Within PBEsol, ordered AgCl<sub>0.5</sub>Br<sub>0.5</sub>(110) in Fmm2 (slab thickness = 8.1 Å) is found to have an E<sub>vac</sub> − E<sub>CBM</sub> of 3.82 eV.
Within LDA, CsTl<sub>2</sub>NbTe<sub>4</sub>(001) in I-42m (slab thickness = 13.5 Å) is found to have an E<sub>vac</sub> − E<sub>CBM</sub> of 3.88 eV.
Within r²SCAN, Ge substituting for As (site 2 of 2) in a sheet of As2O3 (1 in 8) (remark: doubtful) is found to have an E<sub>vac</sub> − E<sub>CBM</sub> of 4.58 eV.
Within r2SCAN+rVV10, the (100) surface of Sr2ZnPAs in P21/m (7.0 Å film) is found to have an E<sub>vac</sub> − E<sub>CBM</sub> of 2.54 eV.
chalcopyrite-ordered In<sub>0.5</sub>Ga<sub>0.5</sub>As(110) (slab thickness = 6.2 Å) was studied in HSEsol, where its E<sub>vac</sub> − E<sub>CBM</sub> equals 4.45 eV.
TlCdSbBr<sub>6</sub>(11-20) in P312 (slab thickness = 7.1 Å) was studied in HSE06, where its E<sub>vac</sub> − E<sub>CBM</sub> equals 3.33 eV.
In<sub>2</sub>AlNP<sub>2</sub>(010) in Imm2 (slab thickness = 9.8 Å) was studied in r²SCAN, where its E<sub>vac</sub> − E<sub>CBM</sub> equals 4.29 eV.
Sr<sub>2</sub>HfS<sub>4</sub>(100) in Pbam (slab thickness = 10.9 Å) was studied in PBEsol, where its E<sub>vac</sub> − E<sub>CBM</sub> equals 3.60 eV.
Within HSE12s, a nanosheet of Hf<sub>2</sub>PtSe<sub>3</sub>Te<sub>3</sub> in Cm (number of layers: 2) (remark: doubtful: this k-mesh is coarse for a metal) is found to have an E<sub>vac</sub> − E<sub>CBM</sub> of 4.32 eV.
RbNaO(100) in P4/nmm (slab thickness = 10.1 Å) was studied in SCAN, where its E<sub>vac</sub> − E<sub>CBM</sub> equals 1.17 eV.
MoGaO<sub>4</sub>(110) in I4<sub>1</sub>md (slab thickness = 6.9 Å) was studied in r²SCAN, where its E<sub>vac</sub> − E<sub>CBM</sub> equals 5.00 eV.
The (11-20) surface of Tl3AsSe3 in R3m (14.7 Å film) was studied in r²SCAN, where its E<sub>vac</sub> − E<sub>CBM</sub> equals 3.47 eV.